compound	case	theory	remark	¹¹⁵In NQCC (C_Q) [MHz]	η (EFG)
amorphous InGaZnO4 (cooled at 270 K/ps)	In atom (with a share of the trapped electrons; neighbours O at 2.10, 2.19 and 2.23 Å; nearest metal Zn at 2.65 Å; 2.6 Å from the defect) at interstitial H (charge -1; as a hydroxyl; nearest metals Ga at 2.4 Å, In at 2.6 Å, In at 2.6 Å, Zn at 3.0 Å and Ga at 3.2 Å)	HSE06 on r2SCAN geometries	such values missed their lab check, which had only other elements; a learned potential made the glass; it may ionize in a larger cell; metals trap two of the electrons, and in HSE06 such forms are almost never as stable as charge +1; includes a lasting rearrangement of the glass	311	0.71